PrBi7Ti6O24 (#1) was studied in the free ion's multiplets, where its free f ion's effective moment at 300 K equals 3.6 μB.